Computed values

| Compound | Space group | Case | Functional | Result |
|---|---|---|---|---|
| MgHfZn₂ | R3̄m | - | DFT-r2SCAN | density 7.74 g/cm³; energy above competing phases 25 meV/atom; cohesive energy 2.95 eV/atom; states at Fermi level 0.43 per eV per atom |
| yttrium(III) telluride (Y₂Te₃) | Immm | spin-unpolarized | r²SCAN+rVV10 | formation energy -1.66 eV/atom |
| Cr₂Mn₂Ir₃Pt | P4̄m2 | - | DFT-r2SCAN | formation energy -0.38 eV/atom |
| SrHfAs2 | R-3m | - | derived from r²SCAN and from the RPA on formation and cohesion (on r²SCAN's orbitals) | disagreement between the RPA's formation energy and the functional's 0.11 eV per atom |